Computed values

We ran r2SCAN on a B20 CrSi(001) slab (9.1 Å film) (remark: doubtful) and found that its surface energy is 2.32 J/m². We ran PBE+D3(BJ) on neutral V$_\text{Se}$ in NbSe$_2$ [P6$_3$/mmc] (24-atom cell) (remark: doubtful) and found that its density of states N(E) averaged over approximately E$_F$ ± 0.4 eV is 0.574 states/eV per atom. We ran PBEsol on NiCo$_2$Mo$_2$ [I4/mmm] and found that its net spin moment is 0.54 μB per atom. When neutral V$_\text{Zn}$ (site 2 of 3) in ordered Cd$_{0.25}$Zn$_{0.75}$Te [P3m1] (32-atom cell) is calculated with PBEsol (remark: doubtful), the net spin magnetisation per cell is 0.130 μ_B and the maximum local spin moment is 0.017 μ_B.